Computed values

| compound | symmetry | system | method | remark | result |
|---|---|---|---|---|---|
| ZnMgO$_{2}$ | C222 | Al$_{Zn}$ defect (site 2 of 2), 1-in-12 replacement | DFT-HSE06 | doubtful: it includes the strain energy of another functional's geometry | substitution energy -2.18 eV |
| Zn$_{2}$Si$_{2}$PAs$_{3}$ | C2 | Te$_{P}$ defect, 1-in-4 replacement | DFT-HSE06 | - | substitution energy 1.77 eV |
| SiO2 | P212121 | Be substituting for Si (site 2 of 2), 12.5% Be | DFT-r2SCAN | - | lattice parameter a 6.728 Å; b lattice parameter 6.962 Å; cell length c 7.269 Å; mean dopant-site bond length (CN = 4) 1.589 Å; relative change in mean atomic volume -1.067 % |
| dinickel silicide (Ni$_{2}$Si) | Fm$\bar{3}$m | - | DFT (LDA) | - | density of states within about 0.2 eV of the Fermi energy 0.687 states/eV per atom; average Fermi velocity 4.396 10⁵ m/s |
| NiSbO$_{2}$ | C222$_{1}$ | - | PBEsol+U | - | net magnetization 0.25 Bohr magnetons per atom |
| Al$_{3}$CoRhRu(11$\bar{2}$0) | P3m1 | thickness t = 6.2 Å | DFT-r2SCAN | - | work function φ 4.77 eV |
| Nb2AuC | R-3m | - | DFT-PBEsol | - | density of states within about 0.4 eV of the Fermi energy 0.499 states/eV per atom |
| Ga$_{4}$YMg$_{2}$(001) | C2/c | thickness t = 5.7 Å | DFT-r2SCAN | - | work function φ 3.79 eV |
| L21 AlCo$_{2}$Ti | - | Sc$_{Ti}$ defect, 1-in-8 replacement | DFT-r2SCAN | - | substitution energy 0.69 eV |
| dizirconium carbide (Zr$_{2}$C) | R$\bar{3}$m | (11$\bar{2}$0) facet, thickness t = 8.3 Å | DFT-PBEsol | - | density of states within about 0.2 eV of the Fermi energy 0.862 states/eV per atom |
| Ti$_{2}$HfGe$_{2}$(101) | P4/mbm | thickness t = 12.2 Å | DFT-HSE06 | - | density of states within about 0.2 eV of the Fermi energy 0.533 states/eV per atom |
| ZnCu$_{2}$SiS$_{2}$Se$_{2}$ | Fmm2 | B$_{Si}$ defect, 1-in-4 replacement | DFT-PBEsol | - | substitution energy 1.01 eV |